Within PBEsol, HfZr₂Nb₆Mo₃ (Cmmm) is found to have a density of states within about 0.4 eV of the Fermi level of 1.163 states/eV per atom, a shear modulus (Hill average) of 47.98 GPa, a Young's modulus (Hill average) of 131.1 GPa, a highest zone-centre vibration of the computed cell of 234.9 cm⁻¹, an energy of mixing from HfNb2Mo and ZrNb2Mo in the P4/mmm structure of 0.714 meV/atom and a Poisson's ratio (Hill average) of 0.366.
Mo₈SiGe₃ (P422) was studied in r2SCAN, where its density of states within about 0.4 eV of the Fermi level equals 0.764 states/eV per atom, its highest zone-centre vibration of the computed cell equals 415.5 cm⁻¹ and its energy of mixing from Mo2Si and Mo2Ge in the I4/mcm structure equals 6.087 meV/atom.